At the BEEF-vdW on rescaled rev-vdW-DF2 geometries level, a layer of atomic H on the Ir(111) surface (H areal density 15.5 atoms nm⁻²) (remark: the same calculation in rev-vdW-DF2 missed its lab check on pure metals) shows a mean adsorption energy per H atom (H taken from gaseous ½ H2, negative if exothermic) of -0.19 eV.

According to RPBE-D3//r2SCAN+rVV10, HfCp(NMe2)3 adsorbed on Si(111), with one CH3 on each top Si atom (coverage 0.87 per nm², intact) (remark: not checked against measurements) has an adsorption energy (negative if bound) of -0.54 eV.

According to r2SCAN on r2SCAN+rVV10 geometries, a free-standing HfO2 slab (parent phase: tetragonal P42/nmc, orientation: (001), cation layers: 2) (2 oxygen per 25 Å² of each face exchanged for 2 fluorine apiece, indices for lattice parameters 3.6, 3.6 and 5.2 Å) (remark: not checked against measurements) has an E(parent bulk) − E(monoclinic P21/c bulk) of 147.5 meV per cation.

At the r2SCAN level, an H2O impurity (one molecule, intact or as two OH) in amorphous 3:2:1 In-Ga-Zn oxide (at a site beside a void where it rests at charge 0 as two hydroxyls, with O bonded to Ga at 1.98 Å, In at 2.23 Å, In at 2.44 Å, and O bonded to Ga at 1.97 Å, In at 2.18 Å) (remark: a learned potential made the glass; not checked against measurements, and a related check on crystals missed; one site in one model) shows a dissociation energy ΔE_diss (intact molecule → two hydroxyls) of -0.94 eV.

According to PBEsol + Boltzmann transport with a constant mean free path, Cu (r²SCAN geometry) (remark: not checked against measurements) has an orbital magnetoresistance with the field perpendicular to the current (three-axis average, field × mean free path = 100 T nm) of 0.027 %, an orbital magnetoresistance with the field perpendicular to the current (three-axis average, field × mean free path = 1000 T nm) of 2.0 %, a longitudinal orbital MR ratio [ρ(B) − ρ(0)]/ρ(0) at Bℓ = 100 T nm, three-axis mean of 0.063 % and a longitudinal orbital MR ratio [ρ(B) − ρ(0)]/ρ(0) at Bℓ = 1000 T nm, three-axis mean of 4.7 %.

At the HSE06 level, substitutional F on the O site in amorphous In-Ga-O (In:Ga = 1:5) (O site, d(Ga–O) = 1.85, 1.85, 1.89 Å in the defect-free cell, E_F = E_CBM, chemical potentials from ½F2 and ½O2) (remark: a learned potential made the glass; not checked against measurements; one site in one model) shows a ΔE_f (charge +1) of 0.14 eV.

According to r2SCAN on r2SCAN+rVV10 geometries, an O atom (in CH3O2; bonded to C, and to Si of the surface) of reacted HCOOH (turned into CH3O2 (with H from the slab, on Si)) on hydrogen-passivated Si0.5Ge0.5(100)-2×1 surface (one H on each dimer atom) (surface coverage 0.82 nm⁻²) (remark: one random arrangement of the alloy; other products may be lower) has a Bader atomic charge q(O) in the electronic ground state of -1.40 e, a Q_Bader of O (final state, incl. core-hole charge) of -0.81 e and a ΔN_Bader of the adsorbate (core-hole state minus ground state, overestimates charge transfer) of 0.22.

According to HSE06 on r2SCAN geometries, an O atom (neighbours Ga at 1.88 Å (which has 4 O), Zn at 2.02 Å (4 O), Zn at 2.07 Å (4 O), In at 2.35 Å (5 O); 2.53 Å from the defect) at interstitial H (charge -1; as H on metal; nearest metals Zn at 1.6 Å, In at 1.8 Å, Ga at 2.5 Å, Zn at 3.0 Å and In at 3.2 Å) in amorphous InGaZnO4 quenched at 270 K/ps (remark: such values missed their lab check; a learned potential made the glass; usually not the lowest form at this charge) has a NQCC C_Q for ¹⁷O of -2.65 MHz and a quadrupolar asymmetry parameter η_Q of 0.49.

At the PBEsol level, the hop of a single V impurity into an adjacent Rh vacancy in Rh in Fm-3m (migration path of 2.69 Å, initial-to-final site vector (0, 0.5, 0.5) in crystal coordinates) (remark: not checked against measurements; not relaxed in its magnetic state) shows a migration energy E_m of 1.66 eV.

According to rev-vdW-DF2, an ordered monolayer of the thiol C18H38S (R-SH → RS* + H*, R = octadecyl, H* on a surface anion) on clean AlN(10-10) surface (1-molecule cell, 3.24 molecules/nm²) (remark: this kind of calculation missed its lab check; such changes were mostly too negative) has a work function shift relative to the uncoated surface, from the vacuum potential step in the absence of band bending of -0.92 eV.

At the harmonic transition-state theory on r2SCAN+rVV10//rev-vdW-DF2 level, HCO* ⟶ CH* + O* at the Ni-terminated (100) facet of δ-phase Ni2Si (lattice constants b < a < c) (remark: the same calculation in rev-vdW-DF2 missed its lab check on barriers) shows a log10 of the forward rate coefficient in s⁻¹ at 200 °C of 2.5, a log10 of the forward rate coefficient in s⁻¹ at 300 °C of 4.2, a log10 of the forward rate coefficient in s⁻¹ at 400 °C of 5.5 and a log10 of the reverse rate coefficient in s⁻¹ per surface site at 300 °C, for unit coverages of the reacting species of 2.3.

At the r2SCAN level, a vacancy of N in BN in F-43m (in its lowest form at each charge) (remark: not checked against measurements) shows a transition level ε(1+/0) measured from the VBM of 3.97 eV, a pressure dependence of the (+1/0) level above E_V, d(E_T − E_V)/dP of -3 meV/GPa and a pressure coefficient of the (+1/0) transition level relative to the conduction band, as depth below the CBM of 6 meV/GPa.

According to harmonic transition-state theory on rev-vdW-DF2, dissociation of adsorbed HI into H* and I* on Ru(0001) at an I precoverage of 5.9 nm⁻² (supercell area of 1.02 nm²) (remark: this method missed its lab check on clean surfaces' barriers; the saddle is mainly another motion than the bond's breaking) has a log10 of the forward rate coefficient in s⁻¹ at 200 °C of 11.4, a log10 of the forward rate coefficient in s⁻¹ at 300 °C of 11.8, a log10 of the forward rate coefficient in s⁻¹ at 400 °C of 12.0 and a log10 of the reverse rate coefficient in s⁻¹ per surface site at 300 °C, for unit coverages of the reacting species of 2.3.

At the r2SCAN ΔSCF on r2SCAN+rVV10 geometries level, a surface As atom (bonded to 3 Ga, and to Si of the adsorbate; 0.2 Å below the adsorbate-free surface's top heavy atom) beside the adsorbed product of the step SiMe3(NMe2) → SiMe3* + NMe2* on clean GaAs(110) (surface coverage 0.74 nm⁻²) (remark: its lab check passed, but had no case like this; its calibration, in a metal, may not carry over; the product may have lower forms) shows an As 3d5/2 core-level binding energy (CLBE, from the surface's pre-adsorption vacuum level, aligned to one measured peak) of 45.90 eV.

At the PBEsol + Landauer transport level, the Σ67 (337)[1-10] symmetric tilt grain boundary in fluorite CoSi2 (remark: the same calculation in r2SCAN missed its lab check on pure metals' clean boundaries; a lower structure may exist; may depend on the cell's size; the boundary changed form in its last relaxation) shows a RA product of 1.38 fΩ m², a mean probability of electron backscattering at the interface of 53.0 % and a Landauer conductance divided by cross-sectional area of 0.3831 ×10¹⁵ S/m².

At the CCSD(T)//ωB97X-D3(BJ) level, the dissociative attachment of a free electron to GeFI3 (gas phase, products GeI3⁻ and F) (remark: not checked against measurements) shows a thermodynamic threshold energy at 0 K of 1.09 eV.

At the unimolecular rate theory on ωB97M(2)//PBE0-D3(BJ) level, gaseous RuH2(PF3)4 (partial pressure 10 Pa in 100 Pa of N2) (remark: the same calculation in ωB97M-V missed its lab check on main-group rates) shows a common logarithm of the upper bound to the total one-step unimolecular thermal decomposition rate in s⁻¹ at 100 °C of -6.5, a common logarithm of the upper bound to the total one-step unimolecular thermal decomposition rate in s⁻¹ at 200 °C of -1.7, a common logarithm of the upper bound to the total one-step unimolecular thermal decomposition rate in s⁻¹ at 300 °C of 1.6, a common logarithm of the upper bound to the total one-step unimolecular thermal decomposition rate in s⁻¹ at 400 °C of 4.0 and a temperature for an upper-limit total one-step unimolecular decomposition rate of 0.01 s⁻¹ of 190 °C.

At the r2SCAN+rVV10 level, the reaction [C2H3O2]* + Mo(NMe2)4 → NMe2* + [C2H3O2]Mo(NMe2)3* (Mo(NMe2)4 = tetrakis(dimethylamido)molybdenum) at a full inhibitor layer of acetic acid (bound by AcOH → C2H3O2* + ½ H2; 7.4 per nm²), less one molecule per cell, on bare W(110) (1.48 nm² cell) (remark: not checked against measurements; a structure isn't fully relaxed; from a constrained structure, not a true saddle) shows a transition-state energy relative to the separated reactants of 5.85 eV and an activation energy E_a referenced to the adsorbed state of 6.31 eV.

According to r2SCAN+rVV10, the reaction O-[C4H12NSi]* + Hf(NEtMe)4 → O-Hf(NEtMe)3* + [C4H12NSi]NEtMe (Hf(NEtMe)4 = tetrakis(ethylmethylamido)hafnium) at a full inhibitor layer of bis(dimethylamino)dimethylsilane (bound by SiMe2(NMe2)2 + H* → SiC4H12N* + C2H7N; 2.1 per nm²), less one molecule per cell, on amorphous SiO2 surface with an OH density of 4.1 nm⁻² (surface cell area 1.45 nm²) (remark: one patch of a glass that a learned potential made; the reference layer relaxed to a lower form; the slab has a lower form) has a Si–N distance of the forming or breaking bond in the activated complex of 2.55 angstrom, a Hf–O distance of the forming or breaking bond in the activated complex of 2.84 angstrom, a Si–O distance of the forming or breaking bond in the activated complex of 1.76 angstrom and a Hf–N distance of the forming or breaking bond in the activated complex of 2.21 angstrom.

At the RPBE//rev-vdW-DF2 level, Al(N(CH3)2)(C2H5)2 adspecies on the (111) surface of Al/Sc-terminated Al3Sc (remark: the same calculation in rev-vdW-DF2 missed its lab check) shows an adsorption energy E_ads (negative = bound) of -0.30 eV and a formation energy relative to Al(s), CH4(g), NH3(g) and H2(g) of 5.03 eV.

According to RPBE//r2SCAN+rVV10, amorphous Al2O3 with F (rearranged, 1.8 O replaced per nm², 2 F added per O removed) (1.11 nm² supercell) (remark: a rebuilt layer, which a real surface needn't reach; one patch of a glass that a learned potential made) has a vacuum potential energy step change from the unmodified surface, relative to the deep-slab potential of 0.38 eV.

According to ωB97M-V//ωB97X-D3(BJ), the reactant complex of the gas-phase abstraction Ru(cymene)(tmm) + H → Ru(cyclo[C(CH(CH2)(CH3))CHCHC(CH3)CHCH])(tmm) + H2 (doublet; cymene: p-cymene, tmm: trimethylenemethane) (remark: not checked against measurements) has an enthalpy relative to the separated reactants at 298 K of 0.6 kJ/mol.

According to r2SCAN on HSE06 geometries, a Co substitutional on Si (Co_Si) in 4H-SiC in P6_3mc (4H polytype, charge -2, spin 3/2, on the hexagonal site of Si, about C3v symmetry, nucleus: Si with 4 C at 1.82 to 1.91 Å, 3.07 Å from the atom with the most spin, mean of 6 alike) has a spin density integrated over the atom's Voronoi cell of 0.016 electrons.

According to r2SCAN, a Zr substitutional on Al (Zr_Al) in RuAl in Pm-3m has a defect relaxation volume (216-site supercell) of 8.9 Å3, a nearest defect atom–Ru distance of 2.66 angstrom and a Bader charge of the Zr defect atom of 1.59 e.

At the RPBE//rev-vdW-DF2 level, the reaction Ni(CH3CH(CH2)CH3)Cl* → Ni(CH3C(CH2)CH3)Cl* + H* on Al/Ni-terminated NiAl(110) (remark: this method puts whole depositions too far uphill) shows an energy of reaction with all species adsorbed separately of -0.33 eV.

At the r2SCAN level, Cl located at the Σ7 (321)[-111] symmetrical tilt grain boundary in body-centred cubic Mo (one solute per 0.93 nm² of boundary area) (remark: this method missed its lab check) shows a min E_seg vs. substitutional solute in bulk Mo (E_seg < 0: segregation favored) of -2.21 eV.

At the r2SCAN+rVV10 level, a freestanding Hf0.5Zr0.5O2 membrane with (110) faces and 8 cation layers, derived from the monoclinic P21/c polymorph (alternating Hf/Zr planes, optimized in-plane lattice constants, areas from the as-cut cell, no adsorbates) (remark: not checked against measurements; the k-mesh can miss a band edge) shows a mean electron affinity χ of the two faces, referenced to the bulk conduction band minimum of 1.88 eV.

At the r2SCAN-D4/SMD//B3LYP-D4 with no outer waters level, the aqueous conversion of [Mn(C6H5O7)(H2O)4]⁻ (octahedral, sextet, ligand bound by 2 carboxyl O, protonated at alcohol O) to [Mn(C6H5O7)(H2O)2]⁻ (trigonal bipyramidal, sextet, ligand bound by 1 alcohol OH and 2 carboxyl O, protonated at coordinated alcohol O) (balanced by liquid water; ligand, in any protonation state: citrate) (remark: not checked against measurements) shows a change in standard Gibbs free energy at 25 °C of -2.9 kJ/mol.

At the ωB97M-V//r2SCAN+rVV10 level, tetrakis(dimethylamido)hafnium adsorbed on a full inhibitor layer of trimethoxy(propyl)silane (bound by Si(nPr)(OMe)3 + H* → SiC5H13O2* + CH4O; 2.3 per nm²), less one molecule per cell, on hydroxylated m-ZrO2(-111) slab carrying 4.5 bridging OH per nm² (surface cell area 1.33 nm²) (remark: not checked against measurements) shows a molecular adsorption energy (negative if bound) of -2.82 eV.

According to scalar-relativistic r2SCAN, an isolated neutral Mg–Te atom pair (lowest-energy electronic state found) has a highest occupied molecular orbital energy at a separation of 0.2 Å of -2.43 eV, a highest occupied molecular orbital energy at a separation of 0.25 Å of -2.41 eV, a highest occupied molecular orbital energy at a separation of 0.3 Å of -5.45 eV, a highest occupied molecular orbital energy at a separation of 0.35 Å of -2.24 eV, a highest occupied molecular orbital energy at a separation of 0.45 Å of -1.91 eV and a highest occupied molecular orbital energy at a separation of 0.5 Å of -2.65 eV.

At the r2SCAN-D4//ωB97X-D3(BJ) level, dissociative electron attachment to gas-phase SiF2(NCO) yielding F⁻ and SiF(NCO) (remark: not checked against measurements) shows a thermodynamic threshold energy at 0 K of 1.63 eV.

According to ωB97M-V without VV10//ωB97X-D3(BJ), gaseous BMe3 (name: trimethylborane) has a permanent dipole moment (PDM) of 0.00 D.